Computed values

r2SCAN on r2SCAN+rVV10 geometries run on (0001) surface of β-Si3N4 with OH and NH coverages of 6.0 and 6.0 nm⁻², intact adsorbed WF6, at a coverage of 0.67/nm² (remark: the surface is metastable, as it has a lower form; a bond of the surface opens) finished: shift of the vacuum level by the adsorbate (relative to the adsorbate-free surface) = 0.49 eV
r2SCAN on r2SCAN+rVV10 geometries run on 2×1-reconstructed Si(100) slab with both atoms of every dimer singly H-terminated, adsorbed product of the step Si-H* + Mn(EtCp)2 → Si-Mn(EtCp)* + EtCpH, at a coverage of 0.85/nm² (remark: the product may have lower forms) finished: shift of the vacuum level by the adsorbate (relative to the adsorbate-free surface) = -0.53 eV
r2SCAN on r2SCAN+rVV10 geometries run on OH-terminated α-cristobalite SiO2(101) bearing 4.9 single Si–OH groups per square nanometer, adsorbed product of the step O-H* + BBr3 → O-BBr2* + HBr, at a coverage of 0.61/nm² (remark: the product may have lower forms) finished: shift of the vacuum level by the adsorbate (relative to the adsorbate-free surface) = 0.12 eV